The (010) facet of SiGe (Cm) (slab thickness 3.9 Å, H-passivated) was studied in PBEsol, where its surface energy referenced to the bulk and molecular H$_{2}$ equals 0.254 J/m².
The (001) facet of germanium-III (slab thickness 8.9 Å, H-passivated) was studied in PBE+rVV10L (remark: doubtful: it includes the strain energy of another functional's geometry), where its surface energy referenced to the bulk and molecular H$_{2}$ equals 0.636 J/m².
Within PBEsol, the (11$\bar{2}$0) facet of 2H-silicon carbide (slab thickness 4.6 Å, H-passivated) is found to have a surface energy referenced to the bulk and molecular H$_{2}$ of 0.001 J/m².
The (111) facet of diamond cubic silicon (Fd$\bar{3}$m) (slab thickness 12.6 Å, H-passivated) was studied in PET-OMAD-S (machine-learned potential), where its surface energy referenced to the bulk and molecular H$_{2}$ equals 0.117 J/m².